DFT results

* Mg4HfSn4GeF30 (P1): HSE06 computed Eg 4.95 eV